Simulation summary

compound; symmetry; system; theory; remark; result
Zn+Ge co-substituted AlN in the zinc blende structure (cation site fractions: Zn 16.7%, Ge 16.7%); -; relaxed lattice parameters and positions (zero stress), one Al32Zn8Ge8N48 SQS, no configurational averaging; GGA-PBEsol; not checked against measurements; energy relative to the wurtzite-type (B4) structure -2.3 meV per formula unit
Hf1 O4 Zr1; Pc; Ga substituting for Hf paired with Al substituting for Zr, polar orthorhombic, layer-by-layer Hf/Zr ordering on (001), defect charge -2; r²SCAN; such values missed their lab check; initial-state ΔBE(O 1s) vs. defect-free crystal (single atom at r = 4.4 Å from defect center) -0.77 eV
As on Ga's site near the interface of Al2O3 on As-terminated GaAs(001); -; 5.2 Å into the GaAs from interface 2, the lower As-terminated (001) face of GaAs against Al2O3, at a site bonded to 4 As; HSE; one site in one model; "total spin magnetic moment (q = +1) 1 μB; shortest bond distance from the As atom, to a neighboring As, charge state +1 2.536 angstrom; IAO charge on the arsenic atom (q = +1) 0.22 e; Hirshfeld spin moment of the As atom carrying the most spin, charge state +1 0.17 μB"
Si-Ge bond oxidation in an aqueous medium with H2O2 as the oxidizing agent (SiGe represented by a Si(GeH3)(OH)2-GeH3 cluster); -; explicit solvation by 2 extra waters, 1 molar etchant, oxidation in more than one elementary step; r²SCAN-D4/SMD//B3LYP-D4; this method missed its lab check; "G(reactant complex) − G(separated reactants) at 25 °C 12.2 kJ/mol; free energy of TS1 with respect to the isolated reactants at 25 °C (Si–O formation with 2 H transfers) 85.8 kJ/mol; free energy of the adduct intermediate relative to the isolated reactants at 25 °C 50.9 kJ/mol; Gibbs free energy of TS2 (Ge–O bond formation, Si–Ge and O–O bond cleavage, H transfer) relative to the separated reactants at 25 °C 39.6 kJ/mol; relative free energy of the product complex (PC) at 25 °C, with the sum of the isolated reactants set to zero -453.1 kJ/mol"
Ir(CH2CHCH2)(CO)3 adsorbate on Ir(100); -; -; RPBE//rev-vdW-DF2; the same calculation in rev-vdW-DF2 missed its lab check; "adsorption energy E_ads (negative = bound) -2.99 eV; ΔEf [Ir(s), CH4(g), H2O(g), H2(g) reference] 6.93 eV"
3C-SiC; F-43m; vacancy on the Si sublattice paired with O substituting for C, energetically preferred configuration in each charge state; HSE; "the spin is unsure; not checked against measurements"; "defect level E(+1/0) − Ev, hydrostatic strain with ΔV/V₀ = -1.5% 1.106 eV; defect level E(+1/0) − Ev, hydrostatic strain with ΔV/V₀ = +1.5% 1.171 eV; ε(+1/0) − E_VBM at -2% (001) biaxial strain, lowest-energy orientation 1.018 eV; ε(+1/0) − E_VBM at +2% (001) biaxial strain, lowest-energy orientation 1.068 eV; thermodynamic transition level (+1/0) relative to the valence band maximum, uniaxial stress along [110] giving -1% strain, energetically preferred orientation 1.064 eV; thermodynamic transition level (+1/0) relative to the valence band maximum, uniaxial stress along [110] giving +1% strain, energetically preferred orientation 1.114 eV"
C1 N1 Ti2; I41/amd; B bound to the Ti vacancy, B with 1 N and 2 C neighbors; r²SCAN+rVV10 on rescaled r²SCAN geometries; not checked against measurements; "interstitial B–vacancy binding energy without zero-point correction (positive = attractive) 4.43 eV; B–vacancy binding energy (relative to interstitial B, positive for attraction, with r2SCAN ZPE correction) 4.45 eV"
amorphous Ga-Zn oxide (Ga:Zn = 1:1); -; "Ga atom (neighbours O at 1.81, 1.83 and 1.88 Å; H at 1.60 Å; nearest metal Zn at 2.89 Å; 1.53 Å from the defect) at an O vacancy holding two H (charge +2; as one H on metal and a hydroxyl; the missing O was bonded to 2 Ga and 1 Zn; nearest metals Ga at 1.5 Å, Zn at 2.4 Å, Ga at 2.5 Å, Zn at 3.1 Å and Zn at 3.3 Å)"; LAK on r²SCAN geometries; "such values missed their lab check; a learned potential made the glass"; "⁷¹Ga quadrupolar coupling constant C_Q -10.2 MHz; asymmetry parameter of the nuclear quadrupole interaction 0.81"